Calculated properties

When MoI2* → MoI* + I* on Mo(110) already carrying 10.7 × 10¹⁴ N adatoms/cm² (surface cell area 1.12 nm²) is calculated with rev-vdW-DF2 (remark: this method missed its lab check on clean surfaces' barriers; the surface itself rearranges; the layer has a lower arrangement that the search missed; the barrier may be too high, as the path starts above the reactants' lowest state; the layer rearranges into a higher form than its reference, and a lower one may exist), the reaction barrier measured from the adsorbed reactant is 1.43 eV.

We ran r²SCAN+rVV10//rev-vdW-DF2 on the reaction RuO(OH)* → RuO* + OH* on Ru(10-11) (remark: the same calculation in rev-vdW-DF2 missed its lab check) and found that its reaction barrier measured from the adsorbed reactant is 0.67 eV.